Computed values

Q: What does RPBE//r2SCAN+rVV10 give for the etch step *AlF + *N + HF(g) + H2O(g) → *AlF-F + *N-H + H2O(g), where F is shared with Al (HF splitting its H-F bond over AlF and N, with H2O as the proton's relay) on AlN(10-10), with one F on each top Al and one H on each top N (0.93 nm² cell) (remark: not checked against measurements; a better way to the gas may need less)?
A: The effective barrier (largest energy rise from an earlier to a later state along the pathway, including desorption) is 2.99 eV.

Task: estimate the rev-vdW-DF2 result for F adsorbed on Al/Ru-terminated RuAl(110) (the most weakly bound atom of an adsorbed layer of 10.5 F atoms/nm² (8 per cell), with the others left on the surface, most stable site) (remark: metastable, as a structure with a displaced host atom lies over 1 eV lower).
Answer: maximum host displacement Δr_max due to all F atoms in the cell 0.34 Å and substrate distortion energy E_dist per cell from all fluorine atoms combined 1.47 eV

Task: estimate the ωB97X-D3(BJ) result for the entrance-channel complex of the gas-phase ScH₂Cl + BH₃ → ScH₃ + BH₂Cl exchange reaction (singlet).
Answer: r(Sc–Cl) of the scissile bond 2.28 Å, scandium-chlorine bond order from Mayer analysis for the bond that the reaction breaks 1.07, r(B–H) of the scissile bond 1.26 Å, boron-hydrogen bond order from Mayer analysis for the bond that the reaction breaks 0.68, Sc–H separation for the bond created by the reaction 2.06 Å and bond order (Mayer) of the Sc–H bond formed on going from reactants to products 0.29

Q: What does HSE06 ΔSCF give for an N atom (bonded to 1 H at 1.03 Å and 2 Si at 1.72 to 1.75 Å; 2.5 Å from the defect's centre; 2.6 Å into the amorphous Si3N4 from the interface at the metal face (0001) of Al0.25Ga0.75N) at an N dangling bond (backed by two Si and one Ga) (charge 0; spin moment 1 μB; 1.1 Å into the amorphous Si3N4 from the interface at the metal face (0001) of Al0.25Ga0.75N) in a stack of Si₃N₄/Al₀.₂₅Ga₀.₇₅N stack with interfaces on the polar Al₀.₂₅Ga₀.₇₅N faces (remark: atoms' shifts narrowly missed their lab check; one small model of the interface; the mean of any spin-split line)?
A: The change in the same atom's N 1s binding energy on introducing the defect is -0.15 eV.

Q: What does r2SCAN meta-GGA give for BAs (space group #216) (under a constant hydrostatic tension of 2 GPa, in shear on (111) along [11-2], other stresses relaxed, stress and strain counted from the hydrostatic state)?
A: The strain along the plane normal under 21% shear is 1.0 %, the strain along the plane normal under 24.5% shear is 1.1 %, the strain along the plane normal under 28% shear is 1.2 %, the strain along the plane normal under 31.5% shear is 1.2 %, the strain along the plane normal under 35% shear is 1.2 % and the strain along the plane normal under 38.5% shear is 1.3 %.

Task: estimate the HSE06 hybrid DFT result for a Ga vacancy near the interface of Al2O3 on In0.5Ga0.5As(110) (5.0 Å into the In0.5Ga0.5As from interface 1, the upper (110) face of In0.5Ga0.5As against Al2O3, at a site bonded to 4 As) (remark: one site in one model; the defect moves or rebonds away from this site).
Answer: net spin magnetic moment in charge state 0 1 μB, closest As–As distance across the vacancy at charge 0 2.48 Å and largest atomic Hirshfeld spin population, on As, charge state 0 0.25 μB

Task: estimate the optB88-vdW//rev-vdW-DF2 result for SiH₄* → SiH₃* + H* on Si-terminated TaSi₂(101̄2) with 11.8 Si/nm² preadsorbed (1.53 nm² cell) (remark: the same calculation in rev-vdW-DF2 missed its lab check on clean surfaces' barriers).
Answer: forward activation barrier from the adsorbed reactant 0.63 eV, reverse Ea relative to isolated adsorbed products 1.70 eV and TS energy vs. gas-phase reactant 0.25 eV

Q: What does HSE06 on r2SCAN geometries give for an O atom (bonded to 3 Ga; 3.08 Å from the defect) at interstitial H (charge -1; as H on metal; nearest metals Ga at 1.5 Å, Ga at 2.4 Å, Ga at 2.6 Å, Ga at 3.0 Å and Ga at 3.1 Å) in amorphous gallium-zinc oxide (5:1 Ga:Zn) (remark: such values missed their lab check; a learned potential made the glass; usually not the lowest form at this charge)?
A: The NQCC C_Q for ¹⁷O is 5.68 MHz.

Q: What does RPBE at r2SCAN's lattice give for a hydrogen interstitial in rhombohedral LaAlO₃ (space group #167) (charge -1, Ci symmetry)?
A: The average H–La bond length (2 bonds of the defect H, 80-site supercell, single k-point) is 1.936 Å.

Task: estimate the r2SCAN meta-GGA result for a Zn atom (bonded to 4 O; 3.46 Å from the defect) at an O vacancy (charge +2; the missing O was bonded to 4 Zn; nearest metals Zn at 2.1 Å, Zn at 2.4 Å, Zn at 2.5 Å, Zn at 3.1 Å and Zn at 3.2 Å) in amorphous indium-zinc oxide (1:5 In:Zn) (remark: such values missed their lab check; a learned potential made the glass; includes a lasting rearrangement of the glass).
Answer: zinc-67 quadrupolar coupling C_Q 23.0 MHz and asymmetry parameter of the nuclear quadrupole interaction 0.54

Q: What does RPBE + transition-state theory with a kT/h prefactor give for a Si dangling bond (backed by three Si, a centre of the Pb family) near the interface of interface between SiO₂ and Si(001) in model 2 (1.2 Å into the Si from interface 2, total charge 0, reaction: Si-H + NH3 → Si-NH2 + H2) (remark: one path at one site in one model; the bonds that change differ from those named; the products have a lower arrangement; not checked against measurements)?
A: The log10 of the backward rate constant in s⁻¹, including ZPE correction, at 125 °C is 6.4 and the log10 of the backward rate constant in s⁻¹, including ZPE correction, at 400 °C is 9.3.

Q: What does B2GP-PLYP-D3(BJ)//ωB97X-D3(BJ) give for the gas-phase dissociative ionization e⁻ + Zr(OMe)4(SMe2) → Zr(OMe)3(SMe2) + OCH3⁺ (rearranged) + 2 e⁻ (remark: not checked against measurements)?
A: The thermodynamic threshold (T = 0 K) is 12.09 eV.

Task: estimate the rev-vdW-DF2 result for Al(CH₃)F₂ on the Al-terminated (100) surface of NiAl (remark: this method missed its lab check).
Answer: Ead (negative = bound) -2.52 eV and reaction energy to form it from solid aluminum and gaseous CH₄, HF and H₂ -4.57 eV

Task: estimate the r2SCAN ΔSCF on r2SCAN+rVV10 geometries result for a surface Ir atom (bonded to 9 Ir, and to N of the adsorbate; 1.1 Å below the adsorbate-free surface's top heavy atom) beside intact adsorbed tBuNH2 on Ir(111)-(2×2) with 0.25 ML of O in fcc sites (coverage 0.98 per nm²) (remark: its lab check passed, but had no case like this).
Answer: BE(Ir 4f7/2) relative to the Fermi edge with single-line experimental calibration 60.48 eV, Ir 4f7/2 relative binding energy (substrate line set to zero) -0.33 eV, initial-state term of ΔEB(Ir 4f7/2) relative to the substrate line -0.43 eV and Ir 4f7/2 core-level shift from the substrate line (final-state part only) 0.10 eV

Q: What does r2SCAN+rVV10 give for one triplet O2 molecule in Y₂O₃ (amorphous) (at one cell's bottleneck, centred 1.6 Å from the nearest atom of the undisturbed glass, closest contact O to O 2.18 Å) (remark: not checked against measurements; a learned potential made the glass; bonds of the glass change; the search can miss sites where the gas takes an electron or reacts; for the intact gas, which may also react with the glass; the gas reacts beyond the saddle; counted from a lower form of the glass; the gas is partly an ion, which semilocal DFT favours; some of the gas's spin passes to the glass; one of the path's saddles is unconfirmed, so the barrier may be too low; a lower path may be missing)?
A: The permeation barrier (highest point on the lowest-barrier path through the glass, relative to the free gas) is 2.50 eV, the percolation barrier for diffusion through the glass, measured from the deepest site is 2.09 eV and the zero-point energy correction to the permeation barrier is 0.06 eV.

Q: What does LAK on r2SCAN geometries give for a Zn atom (bonded to 4 O; 3.97 Å from the defect) at an O vacancy holding one H (charge -1; as H on metal; the missing O was bonded to 1 Ga and 3 Zn; nearest metals Zn at 1.5 Å, Ga at 1.7 Å, Zn at 2.0 Å, Zn at 2.3 Å and Ga at 3.4 Å) in amorphous In-Ga-Zn-O (In:Ga:Zn = 1:3:6) (remark: such values missed their lab check; a learned potential made the glass; metals trap two of the electrons, and in HSE06 such forms are almost never as stable as charge +1)?
A: The zinc-67 quadrupolar coupling C_Q is 23.9 MHz.

Q: What does DD-PBE0 on HSE06 geometries give for a silver-for-tin substitution in rutile SnO₂ (charge -1, spin 1, about D2h symmetry, nucleus: Ag with 6 O at 2.12 to 2.14 Å, part of the defect and with the most spin)?
A: The local spin population from Voronoi analysis is 0.890 electrons.

Task: estimate the HSE06 on r2SCAN geometries result for an H atom (neighbours In at 1.82 Å (which has 4 O); nearest O at 2.60 and 2.68 Å; H at 2.24 Å) at an O vacancy holding two H (charge 0; as two H on metals; the missing O was bonded to 2 In and 2 Ga; nearest metals Ga at 2.2 Å, In at 2.3 Å, In at 2.4 Å, Ga at 2.5 Å and In at 3.4 Å) in amorphous In-Ga-Zn-O (In:Ga:Zn = 2:3:1) (remark: such values missed their lab check, which had only other elements; a learned potential made the glass).
Answer: ²H C_Q 0.048 MHz and asymmetry parameter of the nuclear quadrupole interaction 0.11

Task: estimate the rev-vdW-DF2 result for an ordered monolayer of the amine C6H7N (R-NH2 → RNH2*, R = phenyl) on bare (111)-oriented nickel surface (3.85 molecules per nm², 2 per cell) (remark: not checked against measurements).
Answer: monolayer formation energy per molecule from the uncoated substrate and the vapor (negative values favorable) -1.10 eV, ΔE_rxn per unit area (vs uncoated surface + gas, negative if exothermic) -4.2 eV/nm² and WF of the uncoated surface 5.37 eV

Q: What does HSE06 hybrid DFT give for a near-interface Ga dangling bond with three N back-bonds at SiO₂ on both polar faces of Al₀.₂₅Ga₀.₇₅N (0.6 Å into the Al0.25Ga0.75N from interface 1, the metal face, (0001), of Al0.25Ga0.75N against SiO2, total charge 0, reaction: Ga-H → bare Ga + H on a nearby anion) (remark: one path at one site in one model; the products have a lower arrangement; not checked against measurements)?
A: The reverse barrier is 0.06 eV and the reaction energy (negative = exothermic) is 1.87 eV.

Task: estimate the DD-PBE0 on HSE06 geometries result for Al on Hf's site next to Al on Hf's site in HfZrO4 (space group Pc) (polar orthorhombic phase, Hf and Zr in alternate (001) planes, charge -1, spin 1/2, about C1 symmetry, nucleus: Al with 6 O at 1.86 to 2.03 Å, part of the defect, 1.86 Å from the atom with the most spin) (remark: this charge is never the stable one; the isotropic part lacks core polarization).
Answer: a_iso(²⁷Al) -29.8 MHz and axial part b of the aluminum-27 hyperfine interaction (A∥ = A_iso + 2b) 1.32 MHz

Task: estimate the r2SCAN ΔSCF on r2SCAN+rVV10 geometries result for a Cl atom (bonded to Mo, and to La of the surface; accepting 2 H bonds from O) of intact adsorbed MoO2Cl2 on hydroxyl-covered hexagonal La₂O₃(0001) bearing 10.0 OH groups per square nanometer (coverage 0.83 per nm²) (remark: not checked against measurements; one of several forms of this termination; the surface is metastable, as it has a lower form; partly dissociated, with a bond stretched by over 18%; a bond of the surface opens; a little less sure, as it converged slowly).
Answer: Cl 2p3/2 BE shift (reference: Cl attached to Mo in MoO₂Cl₂ vapor) -4.67 eV and electronic relaxation part of the chlorine 2p3/2 XPS shift, referenced to Cl attached to Mo in MoO₂Cl₂ vapour -1.13 eV

Task: estimate the optB88-vdW//rev-vdW-DF2 result for the reaction cyclo[CCHCHCHCH]* → CHCHCHCHC* on Si-terminated HfSi(210) (axes b < c < a) (remark: the same calculation in rev-vdW-DF2 missed its lab check; a much lower path may exist).
Answer: forward activation barrier from the adsorbed reactant 1.85 eV

Q: What does r2SCAN+rVV10 give for the band of the rock of CH3 bonded to C (mixed with the rock of CH2 bonded to C and N; the highest in wavenumber of 3 such; one mode per cell) at the reacting site after the step O-H* + SiMe3(NEt2) → O-SiMe2(NEt2)* + CH4 on Q³ α-cristobalite SiO₂(101) surface (4.9 SiOH nm⁻²) (1.6 nm² cell) (remark: not checked against measurements; the product may have lower forms)?
A: The IR band intensity per simulation cell (electric field along the surface normal) is 0.6 km/mol.